First-principles data

Formula	Symmetry	System	Theory	Remark	Energy of substitution [eV]
trigonal W2MoS5Te	P3m1	P substitutional on S (PS) (site 2 of 5), 1 out of 20	r2SCAN+D3(BJ)	-	1.6
hexagonal Ti5Si3	-	Cd substitutional on Ti (CdTi) (15-fold site), 1 out of 20	HSE06	-	2.1
monoclinic PdGeS3	C2/m	Si substitutional on Ge (SiGe), 1 out of 6	SevenNet-0 (machine-learned potential)	doubtful: it includes the strain energy of another functional's geometry	-0.9
bridgmanite (MgSiO3)	-	W substitutional on Mg (WMg), 1 out of 8	HSE06	-	8.0